{"formula": "InGaZnO4 in a low-density amorphous state at 4.75 g/cm³", "case": "Zn atom (bonded to 4 O; 3.87 Å from the defect) at an O vacancy holding one H (charge -1; as H on metal; the missing O was bonded to 2 In and 1 Ga; nearest metals Ga at 1.8 Å, In at 2.2 Å, Zn at 2.7 Å, Ga at 3.0 Å and In at 3.2 Å)", "xc": "DFT-r2SCAN", "remark": "such values missed their lab check; a learned potential made the glass; it may ionize in a larger cell; metals trap two of the electrons, and in HSE06 such forms are almost never as stable as charge +1", "quadrupole coupling C_Q of ⁶⁷Zn [MHz]": 16.4, "field-gradient asymmetry η": 0.57}